Computed values

Formula	Symmetry	Functional	Result
CaYbSbI	R3m	r²SCAN+rVV10	5d orbital population per Yb atom (occupied states) 1.6; 4f orbital population per Yb atom (occupied states) 13.9; occupied Yb 4f band centre relative to E_F -0.15 eV; 5s orbital population per Sb atom (occupied states) 1.5; occupied Sb 5s band centre relative to E_F -9.38 eV; 5p orbital population per Sb atom (occupied states) 4.4
EuGaTeO6	P312	r²SCAN	4p orbital population per Ga atom (occupied states) 0.7; occupied Ga 4p band centre relative to the VBM -3.61 eV; 5s orbital population per Te atom (occupied states) 0.7; occupied Te 5s band centre relative to the VBM -9.10 eV; 5p orbital population per Te atom (occupied states) 1.2; occupied Te 5p band centre relative to the VBM -5.14 eV
Ba2Al2Si3	C2/m	r²SCAN	5p orbital population per Ba atom (occupied states) 6.0; occupied Ba 5p band centre relative to E_F -13.49 eV; 3p orbital population per Al atom (occupied states) 2.1; occupied Al 3p band centre relative to E_F -3.75 eV; 3p orbital population per Si atom (occupied states) 3.5; occupied Si 3p band centre relative to E_F -1.99 eV
La2MgIr4As3	P-4m2	r²SCAN	5d orbital population per La atom (occupied states) 2.2; occupied La 5d band centre relative to E_F -3.12 eV; 4f orbital population per La atom (occupied states) 0.2; occupied La 4f band centre relative to E_F -2.07 eV; 5d orbital population per Ir atom (occupied states) 8.0; occupied Ir 5d band centre relative to E_F -3.06 eV
BaCuPuS3	Cmcm	r²SCAN	5p orbital population per Ba atom (occupied states) 6.0; occupied Ba 5p band centre relative to the VBM -13.76 eV; 3d orbital population per Cu atom (occupied states) 9.7; occupied Cu 3d band centre relative to the VBM -2.69 eV; 6d orbital population per Pu atom (occupied states) 2.2; 5f orbital population per Pu atom (occupied states) 5.4
CaMgS2	Cmcm	r²SCAN	3p orbital population per S atom (occupied states) 5.4; occupied S 3p band centre relative to the VBM -1.72 eV
PtSiAs	Pbca	r²SCAN	5d orbital population per Pt atom (occupied states) 8.8; occupied Pt 5d band centre relative to the VBM -4.47 eV; 3p orbital population per Si atom (occupied states) 2.6; occupied Si 3p band centre relative to the VBM -4.10 eV; 4s orbital population per As atom (occupied states) 1.7; occupied As 4s band centre relative to the VBM -11.07 eV
anticotunnite sodium sulfide	-	r²SCAN	3p orbital population per S atom (occupied states) 5.4; occupied S 3p band centre relative to the VBM -0.85 eV
WPt12Zn3	P4/mmm	r²SCAN	5d orbital population per W atom (occupied states) 4.8; occupied W 5d band centre relative to E_F -4.16 eV; 5d orbital population per Pt atom (occupied states) 9.0; occupied Pt 5d band centre relative to E_F -3.57 eV; 3d orbital population per Zn atom (occupied states) 10; occupied Zn 3d band centre relative to E_F -7.11 eV
RbZrS2F	P2_1/m	r²SCAN+rVV10	2p orbital population per F atom (occupied states) 5.6; occupied F 2p band centre relative to the VBM -4.56 eV
KCaCoH6	F-43m	r²SCAN	3p orbital population per K atom (occupied states) 6.0; occupied K 3p band centre relative to the VBM -12.10 eV; 3d orbital population per Co atom (occupied states) 8.0; occupied Co 3d band centre relative to the VBM -0.60 eV; 1s orbital population per H atom (occupied states) 1.4; occupied H 1s band centre relative to the VBM -2.38 eV
Tl2HfO3	P21/m	r²SCAN+rVV10	2p orbital population per O atom (occupied states) 4.9; occupied O 2p band centre relative to the VBM -2.49 eV
CsCdInI4	P2_1/m	r²SCAN+rVV10	5p orbital population per Cs atom (occupied states) 6.0; occupied Cs 5p band centre relative to the VBM -8.04 eV; 4d orbital population per Cd atom (occupied states) 10; occupied Cd 4d band centre relative to the VBM -8.28 eV; 5s orbital population per In atom (occupied states) 2.0; occupied In 5s band centre relative to the VBM -2.70 eV
Ti3MoGa	C2/m	r²SCAN	4p orbital population per Ga atom (occupied states) 2.6; occupied Ga 4p band centre relative to E_F -2.59 eV
BiIn3S4	Cc	r²SCAN+rVV10	5p orbital population per In atom (occupied states) 1.5; 3p orbital population per S atom (occupied states) 4.6; occupied S 3p band centre relative to the VBM -2.71 eV
Rb2K(CO3)2	C2/m	r²SCAN	4p orbital population per Rb atom (occupied states) 6.0; occupied Rb 4p band centre relative to E_F -9.44 eV; 3p orbital population per K atom (occupied states) 6.0; occupied K 3p band centre relative to E_F -12.01 eV; 2p orbital population per C atom (occupied states) 1.4; occupied C 2p band centre relative to E_F -5.95 eV